hexagonal Ru [P6$_3$/mmc, No. 194], Ti_Ru + N_i defect complex, 3.36 Å pair in a 96-site cell, 3 host atoms common to both first shells, N–Ru coordination number 6 by PBEsol on rescaled r2SCAN geometries (remark: not checked against measurements) -> binding energy (positive if they attract) 0.179 eV
the reaction MoOCl4* → MoCl4* + O* on Si-terminated Mo3Si(110) precovered with 7.4 Cl per nm², 1.35 nm² cell by rev-vdW-DF2 (remark: this method missed its lab check on clean surfaces' barriers; the layer rearranges into a higher form than its reference, and a lower one may exist; it binds differently on the clean surface) -> energy of the transition state less that on the clean surface, both relative to the gas 3.11 eV
a-Ga-Zn-O (cation ratio Ga:Zn = 1:1), O atom (bonded to 1 Ga and 2 Zn; 2.90 Å from the defect) at an O vacancy holding one H (charge -1; as H on metal; the missing O was bonded to 2 Ga and 1 Zn; nearest metals Zn at 1.7 Å, Ga at 1.7 Å, Ga at 2.1 Å, Zn at 3.4 Å and Ga at 3.5 Å) by HSE06 on r2SCAN geometries (remark: such values missed their lab check; a learned potential made the glass; metals trap two of the electrons) -> quadrupole coupling C_Q of ¹⁷O 5.08 MHz
rutile SnO$_2$ [P4$_2$/mnm, No. 136], C$_{O}$, spin magnetic moments of 1 and 0 μB in charge states +3 and +2, respectively by HSE06 (remark: it has rearranged away from the named sites; the same atoms are lower as another defect) -> mass-weighted displacement ΔQ between the charge states (+3/+2) 10.37 amu^½ Å, largest displacement of an atom between the charge states (+3/+2) 0.74 Å
reaction CH3OH* → CH3* + OH* on Rh(111) precovered with 1.3 hfac per nm², 1.57 nm² cell, hfac: hexafluoroacetylacetonate by optB88-vdW//rev-vdW-DF2 (remark: the same calculation in rev-vdW-DF2 missed its lab check on clean surfaces' barriers; the barrier may be too high, as the path starts above the reactants' lowest state) -> activation barrier from the adsorbed reactant 2.16 eV, reverse activation barrier from the separately adsorbed products 2.03 eV, energy of the transition state relative to the gas-phase reactant 0.93 eV
clean α-quartz SiO$_2$(0001), reconstructed with Si–O–Si bridges, Cl atom (in Cl3Hf; bonded to Hf; Cl-Hf 2.30 Å; one of 2 alike) of the adsorbed product of the step HfCl4 → HfCl3* + Cl*, 0.70 nm⁻² coverage by r2SCAN on r2SCAN+rVV10 geometries (remark: the product may have lower forms) -> Bader charge of Cl (ground state) -0.56 e, Bader charge of Cl (with the core hole, counting its charge) 0.12 e, adsorbate's gain of Bader electrons with the core hole (which overstates the charge transfer) 0.14
α-AlF3(01-12) at its sixfold site, reaction Al* + F* + Sn(acac)2(g) → Al(acac)* + SnF(acac)(g) at a top Al atom (originally bonded to 6 F), 1.92 nm² cell by RPBE//r2SCAN+rVV10 (remark: not checked against measurements) -> reaction energy of the ligand's uptake -0.81 eV
AlN(10$\bar{1}$0) surface without adsorbates, reaction Ga(C2H5)3(g) → Ga(C2H5)2* + C2H5* (dissociative adsorption; Ga(C2H5)2 goes to the N atom and C2H5 to the Al atom) at two top atoms that face each other across a trough (bare Al and bare N), A = 1.23 nm² per surface cell by rev-vdW-DF2//r2SCAN+rVV10 (remark: r2SCAN+rVV10 missed its lab check on barriers; a higher saddle may lie on the way) -> activation barrier (from the adsorbed state) 0.42 eV, transition-state energy (relative to the separated reactants) -1.80 eV, reverse barrier 0.31 eV